Calculated properties

crystal; symmetry; system; functional; remark; result
bare tetragonal SrTiO3(001), SrO-ended; -; ordered monolayer of the carboxylic acid C11H5F17O2 (R-COOH → RCOO* + H*, R = 1H,1H,2H,2H-perfluorodecyl, H* on a surface anion); BEEF-vdW on rev-vdW-DF2 geometries; "not checked against measurements; a small difference, which magnifies errors"; "reaction energy per additional molecule as coverage goes from 1.65 to 2.20 nm⁻² (negative if favourable) -2.7 eV; reaction energy per additional molecule as coverage goes from 2.20 to 3.30 nm⁻² (negative if favourable) -2.1 eV"
Ga3AlP4; P-43m, No. 215; substitutional molybdenum impurity at the gallium site (Mo_Ga), ordered alloy; G0W0@r²SCAN + r²SCAN relaxation energies; "less sure for a partly filled d or f shell; not converged with the cell's size; not checked against measurements"; acceptor ionization energy (0/−) 1.87 eV
Ge; -; gallium–silicon defect pair (Ga_Ge–Si_Ge), at the measured lattice, charge -1, C3v symmetry, local vibrational mode: the 2nd highest of 2, 2-fold degenerate; DFT-r2SCAN; -; ²⁸Si→³⁰Si isotope shift of the harmonic frequency for the defect's Si atom -10.0 cm^-1
magnesium and tungsten co-doped o-HfO2 (Pbcn), dopant contents 6.25% Mg and 6.25% W of cation sites; -; 0 GPa, Hf28Mg2W2O64 quasirandom supercell, single configuration; DFT (LDA); not checked against measurements; "minimum pseudocubic lattice parameter 4.854 Å; intermediate-length cell edge in the pseudocubic setting 5.133 Å; longest pseudocubic lattice parameter 5.635 Å"